FeCo₂Ni₃Pd₂ [#6] by vdW-DF-cx (remark: doubtful: it includes the strain energy of another functional's geometry) => FeCo₂Ni₅–FeCo₂Pd₅ mixing energy (Pm endmembers as reference) 64.98 meV/atom